Calculations on an isolated Pd adatom on W(211) with PBEsol yield a distance to the nearest W atom (at the easiest hop's saddle) of 2.61 Å, a height above the clean surface's outermost atom (at the easiest hop's saddle) of 1.37 Å, a Bader charge (at the easiest hop's saddle) of -0.49 e and a magnitude of its Hirshfeld spin moment (at the easiest hop's saddle) of 0.00 μB.